First-principles data

DFT-LDA run on Al3NiTa2 (space group R-3m, rhombohedral) finished: D(E) averaged from about 0.2 eV below to about 0.2 eV above EF = 0.519 states/eV per atom
DFT-LDA run on Bi2Ni2LaMg (space group P-3m1, trigonal) finished: D(E) averaged from about 0.2 eV below to about 0.2 eV above EF = 0.561 states/eV per atom
HSE06 hybrid DFT run on Zn5Sr (space group F-43m, cubic) finished: D(E) averaged from about 0.2 eV below to about 0.2 eV above EF = 0.381 states/eV per atom
r2SCAN meta-GGA run on ZnCu3La4 (space group P4/mmm, tetragonal), under 8 GPa pressure finished: D(E) averaged from about 0.2 eV below to about 0.2 eV above EF = 0.893 states/eV per atom
rSCAN run on GaPdLa2 (space group P4/mmm, tetragonal) finished: D(E) averaged from about 0.2 eV below to about 0.2 eV above EF = 0.577 states/eV per atom, mean magnitude of the group velocity on the Fermi surface = 4.056 10⁵ m/s
r2SCAN meta-GGA run on ZrTa2C2 (space group Immm) finished: D(E) averaged from about 0.2 eV below to about 0.2 eV above EF = 0.300 states/eV per atom
optB88-vdW run on Hf2S (space group P-3m1, trigonal) finished: D(E) averaged from about 0.2 eV below to about 0.2 eV above EF = 0.267 states/eV per atom, mean magnitude of the group velocity on the Fermi surface = 4.864 10⁵ m/s
HSE06 hybrid DFT run on Ru2MoSc3 (space group P4/mmm, tetragonal) finished: D(E) averaged from about 0.2 eV below to about 0.2 eV above EF = 0.564 states/eV per atom
HSE06 hybrid DFT run on In2AuLa3 (space group P4/mmm, tetragonal) finished: D(E) averaged from about 0.2 eV below to about 0.2 eV above EF = 0.670 states/eV per atom, polycrystalline shear modulus in the Voigt-Reuss-Hill approximation = 25.60 GPa, E_VRH = 66.21 GPa, second-order elastic constant C11 = 74.49 GPa, second-order elastic constant C12 = 32.04 GPa, second-order elastic constant C13 = 47.09 GPa
DFT (PBEsol) run on MoHf2N3 (space group Immm, orthorhombic) finished: D(E) averaged from about 0.2 eV below to about 0.2 eV above EF = 0.359 states/eV per atom, polycrystalline shear modulus in the Voigt-Reuss-Hill approximation = 113.0 GPa, E_VRH = 301.3 GPa, VRH Poisson's ratio = 0.333, longitudinal sound velocity vl (polycrystalline) = 5.999 km/s, transverse elastic wave velocity in the polycrystal = 3.003 km/s
rSCAN run on Ti (space group P6/mmm, hexagonal), +2.4% strain along [1-100], no Poisson relaxation (remark: doubtful: the average over energy may be far from the value at the Fermi level itself, and can even change the other way) finished: D(E) averaged from about 0.2 eV below to about 0.2 eV above EF = 0.843 states/eV per atom
PBEsol+SOC run on In2Ti3 (space group R-3m, rhombohedral) finished: D(E) averaged from about 0.2 eV below to about 0.2 eV above EF = 0.959 states/eV per atom, maximum site-projected spin moment = 0.652 Bohr magnetons, maximum on-site orbital magnetic moment (absolute value) = 0.020 Bohr magnetons
HSE06 hybrid DFT run on TiPdGe (space group P-62m) finished: D(E) averaged from about 0.2 eV below to about 0.2 eV above EF = 0.233 states/eV per atom
DFT-LDA run on SnHfSi2CGe3 (space group Cm, monoclinic) finished: D(E) averaged from about 0.2 eV below to about 0.2 eV above EF = 0.174 states/eV per atom
OFR2 run on AlRh2Ta (space group P4/mmm, tetragonal), cell parameters taken from WRh2Al finished: D(E) averaged from about 0.2 eV below to about 0.2 eV above EF = 0.455 states/eV per atom, mean magnitude of the group velocity on the Fermi surface = 6.473 10⁵ m/s
r2SCAN+SOC run on 1T-SiTe2, cell parameters taken from AsTe2 finished: D(E) averaged from about 0.2 eV below to about 0.2 eV above EF = 0.571 states/eV per atom